DFT results

## cadmium sulfite (space group P2_1/m, No. 11)
PBEsol results
calculated lowest direct band-gap energy E_dir: 3.402 eV

## yttrium chloride, atomically thin sheet, ε_biax = +0.75% in plane
PBE results
calculated lowest direct band-gap energy E_dir: 5.166 eV

## WMo3S2Se6 (space group Cm), -4.5% biaxial strain in the (100) plane, other dimensions held
r2SCAN+D3(BJ) results
calculated lowest direct band-gap energy E_dir: 1.196 eV

## Hf2ZrS6, sheet, +0.75% biaxial strain in its plane
HSEsol results
calculated lowest direct band-gap energy E_dir: 2.091 eV

## stannite-type Cu2ZnGeTe4, (001) in-plane biaxial strain of +1%
HSE06 results
calculated lowest direct band-gap energy E_dir: 0.399 eV

## gamma-indium(III) selenide
HSE06@PBE results
calculated lowest direct band-gap energy E_dir: 1.823 eV
experiment: band gap 1.81 eV (γ)

## W4S3Se4Te (space group Cm), +1.6% uniaxial strain along [010], other dimensions held
r2SCAN+rVV10 results
calculated lowest direct band-gap energy E_dir: 1.195 eV

## ZnSiN2 (space group R3m), -2% biaxial strain in the (0001) plane
HSE06@PBE results
calculated lowest direct band-gap energy E_dir: 2.193 eV